Calculated properties

monoclinic HfO2 (P21/c), Na on Hf's site, net spin 2 μB at charge +1 and 1 μB at charge 0; HSE06 (remark: the same atoms are lower as another defect; the host also self-traps holes; such energies were too low in their lab check); vertical optical ionization energy, hole to the valence band, initial charge state +1 2.19 eV